Relaxed structures from a DFT study of Cr on Si's site at the 30° Shockley partial in Si (Fd-3m)

They can include metastable forms and reference structures, such as a clean host or a free molecule. Learned potentials proposed many of the starting structures, and made any amorphous part.

The defect in the dipole's cell (CrSi575, charge -2, net moment 3.2 μB), relaxed in r2SCAN:
576
Lattice="20.5541 -18.8822 0.9265 19.5229 18.8822 -0.7957 0 0 15.3992" pbc="T T T"
Si 11.99 9.033 -0.32
Si 27.57 9.817 -0.27
Si 16.498 5.889 -0.155
Si 25.384 6.67 -0.171
Si 25.362 9.018 -0.184
Si 14.227 9.823 -0.214
Si 14.247 12.195 -0.203
Si 16.552 3.533 -0.084
Si 23.229 3.527 -0.065
Si 23.173 5.881 -0.124
Si 18.724 6.668 -0.126
Si 18.704 9.025 -0.145
Si 20.928 9.806 -0.138
Si 20.938 12.163 -0.114
Si 23.158 12.948 -0.136
Si 16.493 12.962 -0.13
Si 16.547 15.322 -0.067
Si 23.195 15.305 -0.072
Si 21.021 2.74 -0.042
Si 18.793 16.109 -0.032
Si 12.386 -0.413 0.146
Si 18.926 -0.398 0.086
Si 14.557 0.389 0.075
Si 21.134 0.386 0.067
Si 19.055 -2.752 0.188
Si 12.429 -2.781 0.271
Si 25.751 -2.751 0.271
Si 28.086 -6.663 0.412
Si 10.291 -6.037 0.435
Si 10.289 -3.728 0.437
Si 30.32 -5.838 0.515
Si 30.319 -3.451 0.46
Si 8.051 -6.732 0.552
Si 5.88 -2.774 0.667
Si 32.587 -2.703 0.806
Si 5.96 -0.393 0.843
Si 3.797 0.409 0.928
Si 39.528 -0.403 1.039
Si 37.326 0.398 1.069
Si 32.789 -0.352 1.212
Si 4.067 2.764 1.157
Si 6.336 3.529 1.242
Si 6.38 5.894 1.32
Si 33.106 3.605 1.416
Si 33.127 5.943 1.471
Si 8.629 6.649 1.519
Si 28.693 6.726 1.616
Si 28.685 9.061 1.636
Si 10.876 9.842 1.582
Si 9.193 -0.624 1.718
Si 10.954 2.694 1.68
Si 30.893 2.879 1.658
Si 13.136 5.881 1.679
Si 15.353 9.035 1.724
Si 24.252 9.8 1.75
Si 13.177 3.518 1.763
Si 26.538 3.552 1.812
Si 19.841 5.881 1.809
Si 26.498 5.903 1.751
Si 15.366 6.672 1.753
Si 22.059 6.664 1.801
Si 22.036 9.017 1.784
Si 17.587 9.812 1.775
Si 24.254 12.148 1.772
Si 17.603 12.172 1.796
Si 19.834 12.954 1.819
Si 17.68 2.744 1.864
Si 24.341 2.747 1.869
Si 19.897 3.526 1.872
Si 19.886 15.312 1.884
Si 22.113 16.106 1.874
Si 15.605 -0.401 2.046
Si 22.251 -0.401 2.006
Si 28.803 -0.376 2.006
Si 11.253 0.368 2.042
Si 17.81 0.391 2.009
Si 24.444 0.392 1.986
Si 17.957 -16.119 2.079
Si 20.185 -15.324 2.068
Si 20.237 -12.966 2.145
Si 20.18 -3.538 2.124
Si 15.732 -2.755 2.136
Si 22.395 -2.755 2.133
Si 15.817 -12.162 2.197
Si 22.468 -12.182 2.167
Si 15.821 -9.813 2.228
Si 22.487 -9.822 2.2
Si 18.037 -9.03 2.194
Si 24.719 -9.042 2.25
Si 18.017 -6.677 2.185
Si 24.709 -6.68 2.232
Si 13.575 -5.907 2.245
Si 20.234 -5.893 2.178
Si 13.534 -3.554 2.197
Si 26.899 -3.528 2.235
Si 11.387 -9.066 2.346
Si 26.939 -5.89 2.31
Si 9.174 -2.885 2.328
Si 29.122 -2.705 2.321
Si 30.874 0.616 2.258
Si 29.201 -9.851 2.405
Si 11.378 -6.728 2.371
Si 31.447 -6.659 2.468
Si 6.943 -5.957 2.495
Si 6.964 -3.618 2.543
Si 33.696 -5.898 2.646
Si 33.738 -3.533 2.709
Si 7.261 0.364 2.695
Si 36.008 -2.77 2.797
Si 2.722 -0.406 2.84
Si 0.532 0.399 2.878
Si 36.282 -0.413 3.001
Si 34.113 0.389 3.058
Si 7.481 2.705 3.151
Si 34.195 2.766 3.287
Si 32.026 6.716 3.417
Si 9.752 3.433 3.537
Si 9.755 5.825 3.477
Si 29.784 6.028 3.547
Si 11.991 9.03 3.533
Si 29.791 3.719 3.553
Si 11.989 6.65 3.578
Si 14.231 9.814 3.64
Si 27.577 9.821 3.585
Si 14.32 2.736 3.73
Si 27.65 2.773 3.735
Si 16.492 5.887 3.697
Si 23.176 5.885 3.728
Si 18.72 6.667 3.726
Si 25.386 6.68 3.681
Si 18.703 9.025 3.705
Si 25.365 9.029 3.668
Si 20.928 9.808 3.712
Si 14.253 12.181 3.655
Si 20.942 12.166 3.735
Si 16.495 12.954 3.726
Si 23.166 12.951 3.712
Si 21.021 2.743 3.81
Si 16.545 3.528 3.769
Si 23.228 3.532 3.789
Si 16.55 15.313 3.795
Si 23.214 15.309 3.774
Si 18.791 16.106 3.824
Si 18.948 -0.397 3.934
Si 25.522 -0.396 3.944
Si 21.147 0.39 3.923
Si 27.696 0.405 3.906
Si 21.278 -16.116 3.984
Si 16.881 -15.316 4.03
Si 23.52 -15.323 4.016
Si 19.059 -2.75 4.039
Si 14.45 0.387 3.956
Si 16.916 -12.96 4.103
Si 23.578 -12.963 4.094
Si 19.136 -12.174 4.081
Si 19.147 -9.818 4.115
Si 21.371 -9.035 4.122
Si 21.353 -6.678 4.111
Si 16.906 -5.894 4.112
Si 23.578 -5.898 4.142
Si 16.853 -3.541 4.061
Si 23.527 -3.541 4.08
Si 12.422 -2.775 4.128
Si 25.746 -2.744 4.124
Si 12.236 -0.429 4.052
Si 25.82 -12.188 4.163
Si 12.508 -9.834 4.242
Si 25.846 -9.82 4.188
Si 14.714 -9.031 4.163
Si 14.696 -6.682 4.159
Si 28.086 -9.038 4.303
Si 28.093 -6.658 4.259
Si 10.247 -5.914 4.293
Si 10.23 -3.553 4.302
Si 30.341 -3.448 4.3
Si 8.044 -6.718 4.407
Si 30.331 -5.837 4.356
Si 5.919 -2.795 4.511
Si 32.632 -2.733 4.636
Si 6.134 -0.431 4.632
Si 3.925 0.39 4.734
Si 30.937 0.614 4.724
Si 39.518 -0.408 4.923
Si 33.002 -0.4 4.962
Si 37.336 0.397 4.968
Si 4.085 2.755 4.998
Si 6.349 3.519 5.076
Si 33.137 3.612 5.24
Si 6.388 5.888 5.162
Si 33.14 5.95 5.317
Si 30.935 2.869 5.379
Si 8.633 6.648 5.364
Si 10.875 9.846 5.431
Si 10.925 2.68 5.546
Si 13.126 5.871 5.534
Si 28.69 6.738 5.502
Si 28.684 9.07 5.502
Si 13.161 3.503 5.619
Si 26.497 5.903 5.602
Si 15.36 6.665 5.606
Si 15.351 9.029 5.579
Si 22.034 9.018 5.636
Si 17.586 9.807 5.627
Si 24.25 9.8 5.603
Si 24.248 12.148 5.628
Si 17.607 12.167 5.65
Si 17.684 2.746 5.713
Si 24.343 2.746 5.722
Si 19.9 3.529 5.724
Si 26.541 3.549 5.658
Si 19.842 5.884 5.66
Si 22.059 6.665 5.652
Si 19.838 12.953 5.669
Si 19.892 15.311 5.734
Si 22.122 16.107 5.718
Si 29.002 -0.344 5.751
Si 17.831 0.394 5.842
Si 17.961 -16.116 5.937
Si 20.186 -15.318 5.924
Si 15.636 -0.401 5.858
Si 22.249 -0.401 5.873
Si 24.443 0.392 5.861
Si 20.239 -12.96 5.999
Si 15.827 -12.155 6.044
Si 22.468 -12.173 6.019
Si 18.041 -9.026 6.046
Si 18.018 -6.674 6.039
Si 20.235 -5.891 6.031
Si 13.54 -3.556 6.047
Si 20.18 -3.537 5.977
Si 15.737 -2.755 5.979
Si 22.395 -2.754 5.987
Si 11.098 0.349 5.992
Si 15.825 -9.807 6.079
Si 22.491 -9.814 6.051
Si 24.724 -9.032 6.101
Si 24.72 -6.668 6.08
Si 13.58 -5.909 6.089
Si 26.924 -3.506 6.078
Si 11.388 -9.066 6.172
Si 11.382 -6.73 6.173
Si 26.954 -5.874 6.156
Si 29.16 -2.682 6.154
Si 29.203 -9.852 6.253
Si 31.445 -6.654 6.32
Si 9.146 -2.873 6.307
Si 6.936 -5.96 6.357
Si 6.945 -3.622 6.426
Si 33.696 -5.905 6.5
Si 33.742 -3.542 6.569
Si 2.782 -0.405 6.647
Si 7.094 0.393 6.649
Si 36.005 -2.769 6.654
Si 0.59 0.398 6.704
Si 36.222 -0.406 6.873
Si 34.041 0.416 6.924
Si 9.146 -0.62 6.962
Si 7.451 2.723 7.021
Si 34.173 2.778 7.142
Si 9.747 5.832 7.331
Si 32.031 6.719 7.264
Si 9.736 3.443 7.393
Si 29.853 3.58 7.371
Si 29.824 5.928 7.376
Si 11.984 6.654 7.43
Si 11.989 9.035 7.383
Si 27.57 9.819 7.442
Si 16.497 5.891 7.548
Si 25.384 6.67 7.534
Si 25.362 9.019 7.518
Si 14.229 9.818 7.493
Si 14.251 12.186 7.513
Si 14.331 2.736 7.577
Si 27.67 2.774 7.573
Si 16.55 3.534 7.618
Si 23.232 3.528 7.642
Si 23.174 5.881 7.58
Si 18.722 6.67 7.577
Si 18.703 9.027 7.558
Si 20.927 9.808 7.564
Si 20.936 12.165 7.59
Si 16.497 12.957 7.575
Si 23.157 12.95 7.567
Si 16.554 15.315 7.647
Si 23.193 15.306 7.631
Si 27.86 0.428 7.697
Si 21.023 2.741 7.662
Si 18.798 16.108 7.673
Si 21.289 -16.116 7.831
Si 12.383 -0.413 7.847
Si 18.928 -0.397 7.796
Si 25.647 -0.386 7.756
Si 14.554 0.389 7.777
Si 21.137 0.387 7.786
Si 16.87 -15.317 7.883
Si 23.53 -15.324 7.858
Si 23.584 -12.964 7.939
Si 19.135 -12.173 7.933
Si 16.848 -3.537 7.913
Si 23.542 -3.531 7.926
Si 19.057 -2.75 7.891
Si 16.914 -12.96 7.955
Si 25.826 -12.193 8.007
Si 19.15 -9.816 7.965
Si 25.849 -9.823 8.035
Si 14.711 -9.032 8.014
Si 21.374 -9.031 7.973
Si 14.688 -6.683 8.012
Si 21.361 -6.673 7.96
Si 16.899 -5.891 7.964
Si 23.588 -5.89 7.99
Si 12.428 -2.78 7.972
Si 25.767 -2.738 7.968
Si 12.496 -9.818 8.092
Si 28.094 -6.656 8.108
Si 10.29 -6.035 8.137
Si 10.288 -3.727 8.138
Si 28.087 -9.037 8.151
Si 30.327 -5.826 8.209
Si 30.337 -3.433 8.154
Si 8.05 -6.73 8.258
Si 5.878 -2.773 8.37
Si 32.623 -2.737 8.488
Si 5.954 -0.392 8.546
Si 3.789 0.409 8.634
Si 32.964 -0.408 8.821
Si 39.559 -0.406 8.75
Si 37.37 0.396 8.796
Si 4.066 2.764 8.859
Si 6.335 3.53 8.943
Si 6.379 5.895 9.02
Si 33.123 3.601 9.112
Si 33.137 5.94 9.166
Si 8.628 6.652 9.219
Si 30.919 2.858 9.309
Si 28.711 6.7 9.324
Si 28.693 9.042 9.339
Si 10.873 9.852 9.281
Si 9.19 -0.624 9.418
Si 10.952 2.694 9.38
Si 13.134 5.882 9.38
Si 26.509 5.894 9.447
Si 15.352 9.036 9.432
Si 13.175 3.519 9.464
Si 26.562 3.541 9.509
Si 19.841 5.881 9.511
Si 15.364 6.673 9.456
Si 22.059 6.664 9.503
Si 22.036 9.017 9.486
Si 17.585 9.814 9.479
Si 24.253 9.799 9.452
Si 24.253 12.148 9.473
Si 17.601 12.173 9.505
Si 19.832 12.956 9.523
Si 31.048 0.577 9.623
Si 17.681 2.744 9.565
Si 24.363 2.742 9.567
Si 19.899 3.527 9.574
Si 19.883 15.313 9.592
Si 22.111 16.107 9.579
Si 15.603 -0.402 9.748
Si 22.304 -0.397 9.705
Si 28.933 -0.358 9.683
Si 11.25 0.368 9.743
Si 17.808 0.391 9.713
Si 24.522 0.39 9.683
Si 17.961 -16.117 9.785
Si 20.187 -15.321 9.771
Si 20.24 -12.963 9.847
Si 20.189 -3.534 9.823
Si 15.732 -2.755 9.836
Si 22.408 -2.75 9.833
Si 15.823 -12.159 9.896
Si 22.471 -12.179 9.867
Si 15.825 -9.811 9.927
Si 22.49 -9.818 9.9
Si 18.041 -9.027 9.894
Si 24.723 -9.038 9.949
Si 18.022 -6.674 9.885
Si 24.717 -6.674 9.929
Si 13.575 -5.908 9.946
Si 20.24 -5.889 9.878
Si 13.533 -3.555 9.898
Si 26.919 -3.519 9.928
Si 11.389 -9.068 10.047
Si 26.948 -5.883 10.007
Si 9.173 -2.884 10.029
Si 29.145 -2.696 10.023
Si 29.201 -9.848 10.105
Si 11.378 -6.729 10.072
Si 31.443 -6.645 10.173
Si 6.943 -5.957 10.2
Si 6.963 -3.618 10.245
Si 33.692 -5.886 10.355
Si 33.728 -3.519 10.432
Si 7.258 0.365 10.396
Si 36.004 -2.762 10.501
Si 2.717 -0.405 10.553
Si 0.526 0.398 10.601
Si 36.287 -0.409 10.711
Si 34.106 0.364 10.771
Si 7.481 2.706 10.851
Si 34.18 2.742 10.991
Si 32.03 6.704 11.115
Si 9.751 3.435 11.237
Si 9.754 5.827 11.177
Si 29.807 5.963 11.246
Si 11.989 9.035 11.232
Si 29.848 3.633 11.281
Si 11.988 6.654 11.278
Si 14.226 9.824 11.344
Si 27.584 9.808 11.285
Si 14.319 2.736 11.429
Si 27.675 2.77 11.438
Si 16.492 5.886 11.397
Si 23.183 5.881 11.425
Si 18.719 6.667 11.426
Si 25.395 6.672 11.378
Si 18.703 9.025 11.406
Si 25.369 9.022 11.365
Si 20.928 9.808 11.412
Si 14.243 12.194 11.364
Si 20.942 12.166 11.436
Si 16.487 12.963 11.43
Si 23.166 12.951 11.413
Si 21.031 2.741 11.506
Si 16.544 3.527 11.469
Si 23.24 3.526 11.485
Si 16.536 15.323 11.502
Si 23.215 15.309 11.475
Si 18.78 16.109 11.529
Si 18.962 -0.397 11.628
Si 25.629 -0.399 11.643
Si 21.167 0.388 11.612
Si 21.274 -16.116 11.689
Si 16.862 -15.322 11.732
Si 23.517 -15.323 11.718
Si 19.063 -2.751 11.737
Si 14.446 0.386 11.655
Si 27.828 0.414 11.657
Si 16.913 -12.965 11.804
Si 23.576 -12.964 11.795
Si 19.133 -12.175 11.781
Si 19.148 -9.818 11.815
Si 21.372 -9.033 11.822
Si 21.359 -6.675 11.81
Si 16.907 -5.895 11.811
Si 23.586 -5.893 11.84
Si 16.855 -3.542 11.76
Si 23.542 -3.534 11.777
Si 12.422 -2.776 11.828
Si 25.771 -2.75 11.826
Si 12.234 -0.43 11.751
Si 25.819 -12.188 11.863
Si 12.509 -9.845 11.941
Si 25.845 -9.821 11.887
Si 14.713 -9.036 11.863
Si 14.696 -6.686 11.858
Si 28.083 -9.037 12.003
Si 28.089 -6.658 11.961
Si 10.248 -5.916 11.993
Si 10.23 -3.554 12.001
Si 30.332 -3.435 12.019
Cr 30.546 0.628 12.044
Si 8.048 -6.728 12.107
Si 30.318 -5.824 12.062
Si 5.919 -2.793 12.212
Si 32.592 -2.651 12.323
Si 6.135 -0.43 12.334
Si 3.927 0.391 12.439
Si 39.484 -0.405 12.644
Si 32.741 -0.267 12.573
Si 37.29 0.396 12.697
Si 4.085 2.755 12.698
Si 6.349 3.52 12.776
Si 33.089 3.578 12.943
Si 6.388 5.888 12.861
Si 33.128 5.921 13.015
Si 8.633 6.649 13.064
Si 10.873 9.85 13.131
Si 10.925 2.68 13.245
Si 30.922 2.733 13.165
Si 13.125 5.871 13.232
Si 28.707 6.702 13.197
Si 28.692 9.042 13.198
Si 13.161 3.503 13.317
Si 26.503 5.895 13.3
Si 15.359 6.665 13.305
Si 22.061 6.663 13.347
Si 15.351 9.029 13.277
Si 22.036 9.015 13.333
Si 17.585 9.809 13.326
Si 24.252 9.796 13.299
Si 24.25 12.145 13.326
Si 17.605 12.169 13.348
Si 17.686 2.744 13.41
Si 24.353 2.743 13.419
Si 19.902 3.527 13.418
Si 26.55 3.543 13.359
Si 19.844 5.881 13.356
Si 19.837 12.954 13.368
Si 19.891 15.312 13.432
Si 22.121 16.107 13.418
Si 17.833 0.392 13.532
Si 24.475 0.388 13.541
Si 17.945 -16.118 13.639
Si 20.175 -15.321 13.626
Si 15.637 -0.403 13.553
Si 22.27 -0.402 13.557
Si 20.233 -12.964 13.699
Si 15.814 -12.168 13.743
Si 22.463 -12.177 13.719
Si 18.037 -9.031 13.745
Si 18.017 -6.677 13.738
Si 20.235 -5.893 13.729
Si 13.54 -3.559 13.745
Si 20.182 -3.538 13.674
Si 15.737 -2.756 13.677
Si 22.4 -2.756 13.682
Si 29.053 -0.309 13.673
Si 11.1 0.349 13.692
Si 15.82 -9.818 13.778
Si 22.487 -9.818 13.75
Si 24.719 -9.038 13.801
Si 24.715 -6.675 13.782
Si 13.58 -5.912 13.787
Si 26.924 -3.518 13.788
Si 11.389 -9.073 13.87
Si 11.382 -6.736 13.871
Si 26.945 -5.883 13.86
Si 29.144 -2.67 13.882
Si 29.201 -9.85 13.953
Si 31.437 -6.649 14.019
Si 9.148 -2.873 14.006
Si 6.938 -5.961 14.053
Si 6.947 -3.623 14.123
Si 33.676 -5.865 14.198
Si 33.702 -3.487 14.258
Si 2.778 -0.405 14.349
Si 7.1 0.394 14.347
Si 35.973 -2.75 14.354
Si 0.584 0.397 14.405
Si 36.081 -0.381 14.579
Si 33.842 0.427 14.613
Si 9.15 -0.62 14.661
Si 7.453 2.724 14.721
Si 34.144 2.774 14.846
Si 9.748 5.832 15.03
Si 32.022 6.707 14.962
Si 9.737 3.444 15.093
Si 29.837 3.554 15.092
Si 29.818 5.908 15.099
Si 11.985 6.654 15.128
Si 14.332 2.736 15.274
Si 27.648 2.767 15.293
Si 27.755 0.417 15.443
Si 21.286 -16.117 15.528
Si 25.575 -0.401 15.489
Si 16.848 -15.325 15.585
Si 23.528 -15.325 15.557
Si 23.581 -12.966 15.638
Si 19.125 -12.179 15.632
Si 16.847 -3.54 15.611
Si 23.53 -3.542 15.628
Si 16.902 -12.968 15.654
Si 25.824 -12.195 15.707
Si 19.144 -9.822 15.665
Si 25.846 -9.827 15.735
Si 14.706 -9.038 15.713
Si 21.368 -9.037 15.672
Si 14.686 -6.687 15.71
Si 21.354 -6.68 15.66
Si 16.897 -5.894 15.662
Si 23.579 -5.899 15.69
Si 12.493 -9.828 15.791
Si 28.083 -9.042 15.853
